First-principles data

| Formula | Case | Theory | Remark | Result |
|---|---|---|---|---|
| substrate-free ZrO₂ film 8 cation layers thick, cut parallel to the (1̄11) plane of the monoclinic P21/c crystal | after adsorption of 4 H₂O per 44 Å² on each of the two surfaces | one-shot HSE06 on r2SCAN+rVV10 orbitals and geometries | not checked against measurements; some molecules are loosely bound and turn easily; sensitive to the arrangement of H; the k-mesh can miss a band edge | EA (bulk band edge, higher-vacuum-level surface) 1.05 eV; χ (bulk CBM, lower-E_vac side) 1.00 eV |
| free-standing Hf₀.₅Zr₀.₅O₂ slab (parent phase: polar orthorhombic Pca21, orientation: (110), cation layers: 6) | polar axis along c, alternating Hf and Zr planes, clean surfaces | one-shot HSE06 on r2SCAN+rVV10 orbitals and geometries | not checked against measurements; the k-mesh can miss a band edge | EA (bulk band edge, mean of both faces) 1.09 eV |
| free-standing HfO₂ slab (parent phase: polar orthorhombic Pca21, orientation: (111), cation layers: 4) | P ∥ c, 1×2 cell, 1 O²⁻ moved (P− face → P+ face) per 90 Å² | r2SCAN+rVV10 | not checked against measurements; the k-mesh can miss a band edge | electron affinity from the bulk CBM at the positive polar surface 2.66 eV; electron affinity (EA) based on the bulk conduction band edge, on the face with negative polarisation charge 2.30 eV |